Computed values

InBa3N in Imma
functional: DFT-r2SCAN
main component Vzz of the nitrogen EFG tensor: -0.03 10²¹ V/m²
nitrogen quadrupole asymmetry parameter: 0.59
highest ¹⁴N NQR frequency: 0.0146 MHz